Computed values

HSE06 ΔSCF on r2SCAN+rVV10 geometries gives a Cl atom (in Cl2Ti; bonded to Ti, and to 2 Zn of the surface) of the adsorbed product of the step TiCl3* → TiCl2* + Cl* (earlier: TiCl4 dissociates at its bond to Cl) on bare (10-10) facet of hexagonal wurtzite ZnO (adsorbed at a surface density of 0.75 × 10¹⁴ per cm²) (remark: not checked against measurements; the product may have lower forms) a Cl 2p3/2 binding energy shift relative to Cl bonded to Ti in gas-phase TiCl4 of -1.40 eV.
transition-state theory on r2SCAN+rVV10 predicts that the reaction H* + H* → H2(g) (recombinative desorption) at two neighbouring top atoms (Al-H and Al-H) on AlN(0001) covered with H (0.75 ML H (per top-layer atom), cell area 1.00 nm²) (remark: this method missed its lab check on barriers; a higher saddle may lie on the way; the products lie above the transition state) has a log10 of the first-order rate constant for barrier crossing in 1/s at 1100 °C of 5.3, a log10 of the first-order rate constant for barrier crossing in 1/s at 1350 °C of 6.6 and a log10 of the first-order rate constant for barrier crossing in 1/s at 1600 °C of 7.5.